[r2SCAN meta-GGA] Sc5PdGa4 (P4/mmm), (110) surface, 9.4 Å film: D(E) averaged from about 0.2 eV below to about 0.2 eV above EF = 0.746 states/eV per atom
[HSE12s] Fe₅Co₆Si (Immm, orthorhombic), (001) slab, 11.8 Å slab: D(E) averaged from about 0.2 eV below to about 0.2 eV above EF = 0.146 states/eV per atom, spin polarization P close to the Fermi level = 55.63 %, highest spin moment of any atom = 3.543 μB
[DFT-LDA] Rb₆HgS₄ (P6₃mc, hexagonal), nitrogen replacing sulfur (8-fold site), substituted fraction x = 1/16 (remark: doubtful: it includes the strain energy of another functional's geometry): substitution energy E_sub = 4.5 eV
[DFT (PBEsol)] LaPdIn (P31m, trigonal), neutral missing lanthanum atom, pure-element reservoirs, 27-atom supercell: E_f = 3.3 eV
[r2SCAN meta-GGA] ZnCu (Fd-3m, cubic): bulk modulus B = 132 GPa [expt.: ZnCu (phase not stated): bulk modulus 116.2 GPa (293 K, cubic, from single-crystal elastic constants)]
[r2SCAN meta-GGA] Ag₃Al₇ (C2/m, monoclinic), (110) slab, 8.7 Å slab: electron work function = 4.1 eV
[HSE06+D3] SbGaSe₂Te (Pm, monoclinic), free-standing 2D crystal, 1-layer (remark: doubtful): EA = 4.7 eV
[OFR2] MnSnNi₆ (Fm-3m, cubic): net spin moment = 0.7 μ_B/atom
[rev-vdW-DF2] La₃CSb (P6₃/mmc, hexagonal) (remark: doubtful: it includes the strain energy of another functional's geometry): formation energy = -0.7 eV/atom
[r2SCAN meta-GGA] Sr₂Cu₂ZnO₂Se₂ (I4/mmm, tetragonal), (100) slab, 8.1 Å slab: EA = 3.2 eV
[vdW-DF2] Cs₂Y₂S₃Te (P3m1, trigonal), neutral missing sulfur atom (site 1 of 3), supercell size: 32 atoms (remark: doubtful): total spin moment per cell = 0.119 μB, highest spin moment of any atom = 0.032 μB
[DFT (PBEsol)] ordered Sn₀.₅Ge₀.₅ (P6₃/mmc, hexagonal), (0001) slab, 21.2 Å thick hydrogen-passivated film (remark: doubtful): electron work function = 4.4 eV